B3LYP-D4/C-PCM run on the first transition state in the aqueous cleavage of the Ga-N bond of Ga(OH)F(H2O)-NHGa(OH)2(H2O) (a cluster model of GaN) by H2O2 (keeping its O-O bond), 3 further explicit waters, etchant at 1 mol/L, a path on which the metal first binds the new group; at this point: Ga-O forms and H transfer finished: Ga-N distance (bond to the leaving group) = 1.975 Å, magnitude of the imaginary frequency = 78 cm-1, Ga-O distance (forming bond) = 2.188 Å, angle between the forming bond and the bond to the leaving group = 89 degrees
B3LYP-D4/C-PCM run on transition state for acid hydrolysis of the Ga-N bond of Ga(OH)F(H2O)-NHGa(OH)2(H2O) (a GaN cluster model) by H3O⁺ in water, 3 further explicit waters, etchant at 1 mol/L, hydrolysis; at this point: Ga-N breaks and H transfer finished: Ga-N distance (bond to the leaving group) = 2.907 Å, magnitude of the imaginary frequency = 135 cm-1